First-principles data

Compound, Space group, Method, Result
InTaO, Pmma, DFT (r2SCAN), density 10.02 g/cm³; cohesive energy 5.81 eV/atom; states at Fermi level 0.31 per eV per atom
Au6AlP3, P-4m2, r2SCAN+rVV10, density 10.79 g/cm³; energy above competing phases 237 meV/atom; cohesive energy 3.68 eV/atom; states at Fermi level 0.33 per eV per atom
FeCrTe5, Pmm2, r2SCAN+rVV10, density 6.65 g/cm³; energy above competing phases 66 meV/atom; cohesive energy 3.17 eV/atom
NaRuO3, R-3, DFT (r2SCAN), density 4.66 g/cm³; energy above competing phases -23 meV/atom; cohesive energy 4.59 eV/atom
Sn3O5, Pmn2_1, r2SCAN+rVV10, density 6.52 g/cm³; energy above competing phases 35 meV/atom; cohesive energy 4.88 eV/atom
LaAg3Sb2, P4/nmm, r2SCAN+rVV10, density 8.39 g/cm³; energy above competing phases 17 meV/atom; cohesive energy 3.78 eV/atom; states at Fermi level 0.21 per eV per atom
Fe3TiN4, I-42m, DFT (PBEsol), density 5.79 g/cm³; energy above competing phases 160 meV/atom; states at Fermi level 0.73 per eV per atom
AlHTe, Pnma, r2SCAN+rVV10, density 4.06 g/cm³; energy above competing phases 27 meV/atom; cohesive energy 3.16 eV/atom